| Compound | Space group | System | Method | Result |
|---|---|---|---|---|
| orthorhombic NiPtSe2 | No. 58 | - | DFT (PBEsol) | density ρ 10.22 g/cc; average nearest-neighbor distance ⟨dNN⟩ 2.493 Å; a-axis lattice constant 5.281 Å; lattice parameter b 6.920 Å; unit-cell edge length c 3.663 Å; avg. NN distance at the Pt site (8 neighbors) 2.611 Å |
| Ag2ZnGa2S5 | Cm | -1% biaxial strain in the (001) plane | WC | mh* (harmonic average over directions) 0.758 m_0 |